With r²SCAN, we obtain for Zr3GaO [Cmcm] a unit-cell edge length a of 3.481 Å, a unit-cell parameter b of 11.18 Å and a lattice parameter c of 8.707 Å.
Calculations on Ca2CuGe2 [C2/m] with GGA-PBEsol yield a unit-cell edge length a of 10.47 Å, a unit-cell parameter b of 4.310 Å, a lattice parameter c of 10.44 Å, a calculated density of 4.647 g/cm3, a mean nearest-neighbour distance of 2.706 Å and a β angle of the conventional unit cell of 118.7 °.
Calculations on Hg2STe [I-42d] with r²SCAN yield a unit-cell edge length a of 6.259 Å and a lattice parameter c of 12.43 Å.
With r²SCAN, we obtain for Ag at the Ru position (Ag(Ru)) (site 1 of 9) in Ru9Ir7 [P3m1] (11.1% Ag-doped) a unit-cell edge length a of 2.721 Å, a lattice parameter c of 35.06 Å, a ⟨d⟩ from the doped site to its 12 NNs of 2.807 Å and a per-atom volume change ΔV/V_0 of 1.698 %.
With r²SCAN, we obtain for zinc replacing boron in rhombohedral SrBa2B2O6 [No. 166] (1 out of 8) a unit-cell edge length a of 5.585 Å, a lattice parameter c of 18.75 Å, a ⟨d⟩ from the doped site to its 3 NNs of 1.796 Å and a per-atom volume change ΔV/V_0 of 2.225 %.
With r²SCAN+rVV10, we obtain for Bi at the Mo position (Bi(Mo)) (next to 4 S and 2 Se) in Ta2Mo3S5Se5 [P1] (site fraction 1/6) a unit-cell edge length a of 3.378 Å, a unit-cell parameter b of 6.587 Å, a lattice parameter c of 14.72 Å, a ⟨d⟩ from the doped site to its 6 NNs of 2.722 Å and a per-atom volume change ΔV/V_0 of 4.479 %.
With r²SCAN, we obtain for Cr5Al8 [R3m] (remark: doubtful) a unit-cell edge length a of 13.00 Å and a lattice parameter c of 7.903 Å. When it is measured, a = 12.7, c = 7.9 Å (D8_10 (Cr5Al8 type), hexagonal setting).
With r²SCAN, we obtain for Pd substituting for Hg in β-HgS [F-43m] (1 in 16) a unit-cell edge length a of 5.900 Å, a ⟨d⟩ from the doped site to its 4 NNs of 2.391 Å and a per-atom volume change ΔV/V_0 of -1.423 %.
Calculations on VZnGa2 [I-4m2] with GGA-PBEsol yield a unit-cell edge length a of 3.627 Å, a lattice parameter c of 8.541 Å, a calculated density of 7.561 g/cm3, a mean nearest-neighbour distance of 2.565 Å and a minimum atomic pair distance r_min of 2.565 Å.
With GGA-PBEsol, we obtain for Ag5SF4 [I4/m] a unit-cell edge length a of 7.807 Å, a lattice parameter c of 4.862 Å, a calculated density of 7.255 g/cm3, a mean nearest-neighbour distance of 2.264 Å and a minimum atomic pair distance r_min of 2.225 Å.
Calculations on Pt substituting for Ir in Y2IrSi [C2] (1 in 7) with r²SCAN yield a unit-cell edge length a of 4.165 Å, a unit-cell parameter b of 10.58 Å, a lattice parameter c of 3.999 Å, a ⟨d⟩ from the doped site to its 2 NNs of 2.535 Å and a per-atom volume change ΔV/V_0 of 0.190 %.
With r²SCAN, we obtain for CoNiAl [I41md] a unit-cell edge length a of 3.519 Å and a lattice parameter c of 22.37 Å.
Calculations on Ir at the Pt position (Ir(Pt)) (next to 6 Al and 3 Zr) in ZrPtAl [P-62c] (site fraction 1/12) with r²SCAN yield a unit-cell edge length a of 7.019 Å, a lattice parameter c of 7.477 Å, a ⟨d⟩ from the doped site to its 9 NNs of 2.647 Å and a per-atom volume change ΔV/V_0 of -0.061 %.
Calculations on As at the Ge position (As(Ge)) (site 3 of 5) in Ge5Si11 [P3m1] (site fraction 1/20) with r²SCAN yield a unit-cell edge length a of 3.882 Å, a lattice parameter c of 25.60 Å, a ⟨d⟩ from the doped site to its 4 NNs of 2.459 Å and a per-atom volume change ΔV/V_0 of 0.023 %.
Calculations on O at the N position (O(N)) in BaPdN [P42/mmc] (site fraction 1/8) with r²SCAN yield a unit-cell edge length a of 3.938 Å, a lattice parameter c of 8.133 Å, a ⟨d⟩ from the doped site to its 2 NNs of 2.050 Å and a per-atom volume change ΔV/V_0 of -0.029 %.
Calculations on Zn at the Cd position (Zn(Cd)) in Pb2CdSn3S6 [P-1] (site fraction 1/4) with GGA-PBEsol yield a unit-cell edge length a of 4.093 Å, a unit-cell parameter b of 8.176 Å, a lattice parameter c of 9.105 Å, a ⟨d⟩ from the doped site to its 6 NNs of 2.676 Å and a per-atom volume change ΔV/V_0 of -0.385 %.